Computed values

At the r²SCAN level, rhombohedral ordered InP$_{0.2}$As$_{0.8}$ (space group R3m) (remark: doubtful: it includes the strain energy of another functional's geometry) shows an E$_f$ of -0.39 eV/atom.
At the r²SCAN level, D0a Ni$_3$Ta shows an E$_f$ of -0.33 eV/atom.
At the MACE-MPA-0 (machine-learned potential) level, cubic Mo-Ni compound Mo$_3$Ni (space group Pm$\bar{3}$m) shows an E$_f$ of 0.09 eV/atom.
At the PBE+U level, monoclinic potassium nickel vanadium fluoride (K$_2$NiVF$_8$) (space group P2/c) shows an E$_f$ of -2.90 eV/atom.
At the GGA-PBE level, MnCuHg2 (space group P4/mmm) shows an E$_f$ of 0.25 eV/atom.
According to AM05, tetragonal Ag$_2$CMg$_2$S (space group P4mm) has an E$_f$ of 0.18 eV/atom.
Measurements on Na2O3Si (Cmc21) find a formation enthalpy of -1528 kJ/mol (crystalline state). According to GGA-PBEsol, orthorhombic Na$_2$O$_3$Si (space group Cmc2$_1$) has an E$_f$ of -2.40 eV/atom.
At the AM05 level, tetragonal sodium tin oxide (Na$_2$Sn$_2$O$_5$) (space group P4/mmm) (remark: doubtful: it includes the strain energy of another functional's geometry) shows an E$_f$ of -1.44 eV/atom.
According to PET-OMat-S (machine-learned potential), tetragonal potassium lanthanum tin sulfide (KLaSn$_2$S$_6$) (space group P4/mmm) has an E$_f$ of -0.83 eV/atom.
At the GGA-PBEsol level, monoclinic hafnium tantalum niobium carbide (Hf$_6$TaNbC$_8$) (space group C2/m) shows an E$_f$ of -0.93 eV/atom.
Experiment gives PbO (phase not stated) a formation enthalpy of -217 kJ/mol (298 K). At the rev-vdW-DF2 level, cubic lead oxide (PbO) (space group Fm$\bar{3}$m) shows an E$_f$ of -1.10 eV/atom.
At the GGA-PBEsol level, Sr4ScNbO8 (space group C2/m) (remark: doubtful: it includes the strain energy of another functional's geometry) shows an E$_f$ of -3.09 eV/atom.
At the PBE+U level, AuVF6 (space group P42/mcm) shows an E$_f$ of -2.24 eV/atom.
At the GGA-PBEsol level, trigonal beryllium zinc selenide (BeZn$_3$Se$_4$) (space group P3m1) shows an E$_f$ of -0.66 eV/atom.
At the r²SCAN level, orthorhombic ordered Zr$_{0.8}$Hf$_{0.2}$Se$_2$ (space group Immm) shows an E$_f$ of -1.19 eV/atom.
At the PET-MAD-S 1.6 (machine-learned potential) level, trigonal C$_6$Si$_5$Sn (space group P3m1) shows an E$_f$ of -0.06 eV/atom.